Calculated properties

Within r²SCAN+rVV10, triclinic As₂Te₂S (P1̄) is found to have a distance to the next valence band of 0.22 eV.